{"formula": "Fr3HBr2", "sg": "P-3m1, trigonal", "xc": "DD-r2SCANH+SOC", "computed band gap [eV]": 5.05}
{"formula": "CaRuNiSi2", "sg": "I-4m2", "case": "(100) surface, 4.0 Å film", "xc": "DFT-HSE06", "computed band gap [eV]": 0.00}
{"formula": "Y3PdZn3Si2", "sg": "P-62m", "case": "(10-10) surface, 17.6 Å film", "xc": "DFT-HSE06", "computed band gap [eV]": 0.00}
{"formula": "Fe4PdPt4", "sg": "I4/mmm, tetragonal", "xc": "HISS", "computed band gap [eV]": 0.00}
{"formula": "Zr2VSe6", "sg": "R-3", "case": "sheet, 1 layer", "xc": "HSE06+D3(BJ)", "remark": "doubtful", "computed band gap [eV]": 0.33}
{"formula": "KRh2P2", "sg": "I4/mmm, tetragonal", "case": "(101) surface, d_slab = 7.4 Å", "xc": "DFT (LDA)", "computed band gap [eV]": 0.00}
{"formula": "Sr2MgAu", "case": "(110) thin film, thickness ≈ 8 Å, indices referred to the ordered cell", "xc": "DFT-HSE06", "computed band gap [eV]": 0.00}
{"formula": "Ti3ZrO", "sg": "Pm-3m, cubic", "xc": "TM", "computed band gap [eV]": 0.00}
{"formula": "NdSF", "sg": "P4/nmm, tetragonal", "xc": "PBEsol+SOC", "computed band gap [eV]": 0.24, "measured": "optical gap = 2.6 eV (tetragonal, PbFCl type, diffuse reflectance)"}
{"formula": "TiCoNi2Al2", "case": "(010) thin film, thickness ≈ 12 Å, indices referred to the ordered cell", "xc": "DFT-r2SCAN", "computed band gap [eV]": 0.00}
{"formula": "RbZnP", "sg": "P63/mmc", "case": "(11-20) surface, 8.1 Å film", "xc": "HISS", "computed band gap [eV]": 2.19}
{"formula": "YS2", "sg": "C2/m, monoclinic", "case": "(010) surface, d_slab = 6.4 Å", "xc": "DFT-HSE06", "computed band gap [eV]": 2.55}
{"formula": "FeNiZn2", "sg": "P4/mmm, tetragonal", "case": "(110) surface, d_slab = 7.4 Å", "xc": "HSE12s", "computed band gap [eV]": 0.00}
{"formula": "Mg4Cu5Zn", "sg": "P4/mmm", "case": "(110) surface, 8.7 Å film", "xc": "DFT-PBEsol", "computed band gap [eV]": 0.00}
{"formula": "Y3Pt2Ni", "sg": "P4/mmm, tetragonal", "case": "(101) surface, d_slab = 13.0 Å", "xc": "HISS", "computed band gap [eV]": 0.00}
{"formula": "ordered PbS0.5Se0.25Te0.25", "sg": "R-3m, rhombohedral", "xc": "DFT-PBEsol", "computed band gap [eV]": 0.30}
{"formula": "Ti4In3", "sg": "P6_3/m, hexagonal", "case": "(10-10) surface, d_slab = 13.8 Å", "xc": "DFT-HSE06", "computed band gap [eV]": 0.00}
{"formula": "Al2O3", "sg": "P6_3/mmc, hexagonal", "xc": "sX-LDA", "computed band gap [eV]": 6.00, "measured": "Al2O3 (α (sapphire), R-3c): band gap = 8.8 eV"}
{"formula": "Sc4RhPt2Zn", "sg": "R-3m, rhombohedral", "case": "(10-10) surface, d_slab = 4.0 Å", "xc": "HSE12s", "computed band gap [eV]": 0.00}
{"formula": "CaMg2AsP", "sg": "Cmmm, orthorhombic", "xc": "DFT-r2SCAN", "computed band gap [eV]": 0.69}
{"formula": "Zn2In3", "sg": "P4/mbm, tetragonal", "case": "(100) surface, d_slab = 3.6 Å", "xc": "DFT-r2SCAN", "computed band gap [eV]": 0.00}
{"formula": "ordered Cs0.5K0.5C", "sg": "Pnma, orthorhombic", "case": "(010) surface, d_slab = 5.9 Å", "xc": "HISS", "computed band gap [eV]": 3.56}
{"formula": "Ta5Re6Si", "sg": "Cmmm, orthorhombic", "xc": "N12", "computed band gap [eV]": 0.00}
{"formula": "Ca5Mg4Y", "sg": "P4/mmm, tetragonal", "xc": "optB88-vdW", "computed band gap [eV]": 0.00}